According to HSE06 ΔSCF, a Si atom (bonded to 2 O at 1.61 to 1.62 Å, 1 N at 1.70 Å and 1 Si at 2.33 Å; bonded to the added N; 1.3 Å into the amorphous SiO2 from the interface) at a Si dangling bond (backed by two O and one Si) with added NH2 (charge 0; 1.7 Å into the amorphous SiO2 from the interface) in a stack of SiO2 on (110)-oriented Si (remark: atoms' shifts narrowly missed their lab check; one small model of the interface; the frozen core made Si's shifts 12% too large in test molecules; includes this model's interface dipole) has a core-level Si 2p binding-energy shift (relative to the mean line inside the Si without the defect) of 2.02 eV.

At the r²SCAN ΔSCF on HSE06 geometries level, a Si atom (bonded to 3 C at 1.84 to 1.85 Å and 1 F at 1.84 Å; bonded to the added F; 0.9 Å into the 4H-SiC from the interface at the Si face (0001) of 4H-SiC) at an O vacancy with added F (charge +1; 0.9 Å into the amorphous SiO2 from the interface at the Si face (0001) of 4H-SiC) in a stack of SiO2 on the (0001) and (000-1) surfaces of 4H-SiC (remark: atoms' shifts narrowly missed their lab check; one small model of the interface; the frozen core made Si's shifts 12% too large in test molecules) shows a core-level Si 2p binding-energy shift (relative to the mean line inside the 4H-SiC without the defect) of 1.91 eV.

At the PBEsol ΔSCF on HSE06 geometries level, a Si atom (bonded to 4 O at 1.59 to 1.67 Å; 2.3 Å from the defect's centre; 0.9 Å into the amorphous SiO2 from the interface) at interstitial H (charge +1; 1.7 Å into the amorphous SiO2 from the interface) in a stack of m-phase HfO2(001) on an amorphous SiO2 layer (remark: atoms' shifts narrowly missed their lab check; one small model of the interface; the frozen core made Si's shifts 12% too large in test molecules) shows a core-level Si 2p binding-energy shift (relative to the mean line inside the amorphous SiO2 without the defect) of 0.24 eV, an initial-state part of the Si 2p shift (relative to the mean line inside the amorphous SiO2 without the defect) of 0.59 eV and a final-state (screening) part of the Si 2p shift (relative to the mean line inside the amorphous SiO2 without the defect) of -0.35 eV.

At the HSE06 ΔSCF on r²SCAN geometries level, a sulfur–oxygen defect pair (S_C–O_i) in 4H-SiC (4H polytype, charge 0, on the C site with 4 Si at 1.89 Å, atom: Si with 1 O at 1.74 Å, 3 C at 1.88 to 1.94 Å and 1 S at 2.27 Å, 1.7 Å from the defect) (remark: such values missed their lab check; the frozen core may make Si's shifts 10 to 20% too large) shows a core-level Si 2p binding-energy shift (relative to the same site in the perfect crystal) of 0.39 eV and a core-level Si 2p binding-energy shift (relative to the mean over Si's sites in the perfect crystal) of 0.41 eV.

According to r²SCAN ΔSCF on HSE06 geometries, a Si atom (bonded to 3 N at 1.77 to 1.86 Å; 0.0 Å from the defect's centre; 5.2 Å into the amorphous Si3N4 from the interface at the N face (000-1) of Al0.25Ga0.75N) at a Si dangling bond (backed by three N) (charge -1; 5.2 Å into the amorphous Si3N4 from the interface at the N face (000-1) of Al0.25Ga0.75N) in a stack of Si3N4 on the polar faces of Al0.25Ga0.75N (remark: atoms' shifts narrowly missed their lab check; one small model of the interface; the frozen core made Si's shifts 12% too large in test molecules) has a core-level Si 2p binding-energy shift (relative to the same atom without the defect) of -1.85 eV.